{"compound": "orthorhombic technetium hexafluoride", "method": "r2SCAN+rVV10", "electron effective mass [m_e]": 9.30}
{"compound": "GdSbO₄", "space_group": "P2₁/c", "method": "r²SCAN", "electron effective mass [m_e]": 0.55}
{"compound": "Tl2CoF4", "space_group": "C2/m", "method": "r2SCAN+U", "electron effective mass [m_e]": 0.58}
{"compound": "C16H16N2", "space_group": "P21/c", "method": "r2SCAN+rVV10", "electron effective mass [m_e]": 5.10}
{"compound": "KTlPtF6", "space_group": "P-31c", "method": "r²SCAN", "electron effective mass [m_e]": 3.40}
{"compound": "SrCuMg(PO4)2", "space_group": "P-1", "method": "r²SCAN", "electron effective mass [m_e]": 23.00}
{"compound": "InScMgBr₆", "space_group": "P312", "method": "r2SCAN+rVV10", "electron effective mass [m_e]": 4.40}
{"compound": "MnLaKTe₃", "space_group": "Cmcm", "method": "r2SCAN+rVV10", "electron effective mass [m_e]": 3.10}
{"compound": "V₄Al₂O₉", "space_group": "C2/c", "method": "r2SCAN+U", "electron effective mass [m_e]": 7.10}
{"compound": "calcium metavanadate", "space_group": "C2/m", "method": "r²SCAN", "electron effective mass [m_e]": 8.80}
{"compound": "V₃IBr₇", "space_group": "Cm", "method": "r2SCAN+U+rVV10", "electron effective mass [m_e]": 6.40}
{"compound": "ordered Mg₀.₂Cd₀.₈Se", "space_group": "I-4", "method": "r2SCAN+rVV10", "electron effective mass [m_e]": 0.14}
{"compound": "NiNaFr₂F₆", "space_group": "I4/mmm", "method": "r2SCAN+U", "electron effective mass [m_e]": 9.80}
{"compound": "RuRb₂I₂Cl₄", "space_group": "C2/m", "method": "r2SCAN+rVV10", "electron effective mass [m_e]": 2.00}
{"compound": "K3Nd2ErO6", "space_group": "C2/m", "method": "r²SCAN", "electron effective mass [m_e]": 0.72}
{"compound": "cobalt chromate", "space_group": "Cmcm", "method": "r2SCAN+U", "electron effective mass [m_e]": 3.00}
{"compound": "FrEuO2", "space_group": "P63/mmc", "method": "r²SCAN", "electron effective mass [m_e]": 4.20}
{"compound": "PbCa₂Rb₃Br₉", "space_group": "P-3m1", "method": "r2SCAN+rVV10", "electron effective mass [m_e]": 0.74}
{"compound": "Ra₂RbIO₆", "space_group": "R-3", "method": "r²SCAN", "electron effective mass [m_e]": 0.47}
{"compound": "BiAg₂CsS₃", "space_group": "P2₁/c", "method": "r2SCAN+rVV10", "electron effective mass [m_e]": 0.28}
{"compound": "Bi₂AcK₃S₆", "space_group": "C2/m", "method": "r2SCAN+rVV10", "electron effective mass [m_e]": 0.92}
{"compound": "C4H12AlLi", "space_group": "P21/c", "method": "r2SCAN+rVV10", "electron effective mass [m_e]": 0.57}
{"compound": "TiMgPm₂O₆", "space_group": "P2₁/c", "method": "r²SCAN", "electron effective mass [m_e]": 3.10}
{"compound": "Sn₂NiF₆", "space_group": "C2/c", "method": "r2SCAN+U", "electron effective mass [m_e]": 1.70}